Simulation summary

When a Ga_Hf-V_O pair in ordered Hf₀.₅Zr₀.₅O₂ [Pc] (polar orthorhombic phase, Hf and Zr in alternate (001) planes, charge -2, spin 1/2, on the O site with 2 Hf and 1 Zr at a mean 2.11 Å, about C1 symmetry, nucleus: Zr with 7 O at 2.05 to 2.30 Å, with the most spin) is calculated with HSE (remark: hardly checked against measurements for such a metal; the orbital term is left out, and may be large; the isotropic part lacks core polarization), the ⁹¹Zr anisotropic hyperfine coupling constant b (A∥ = a + 2b) is -12.6 MHz.

When a La_Zr-Ta_Zr pair in baddeleyite (ZrO₂) (charge -1, spin 1/2, about C1 symmetry, nucleus: Zr with 7 O at 2.02 to 2.29 Å, 3.96 Å from the atom with the most spin) is calculated with DD-PBE0 on HSE06 geometries (remark: hardly checked against measurements for such a metal; the isotropic part lacks core polarization), the ⁹¹Zr anisotropic hyperfine coupling constant b (A∥ = a + 2b) is 0.96 MHz.